Q: What does r2SCAN give for ScAgSSe in Cm?
A: The lattice constant a is 6.685 Å, the lattice constant b is 3.799 Å, the lattice constant c is 6.594 Å, the density is 5.258 g/cm³, the mean distance to the nearest neighbour is 2.640 Å and the β of the conventional cell is 95.62 °.

Q: What does PET-OMat-S (machine-learned potential) give for AuSn in P-6m2 (in the unit cell of AuAl)?
A: The lowest optical phonon at the zone centre (negative if imaginary) is 150.2 cm⁻¹.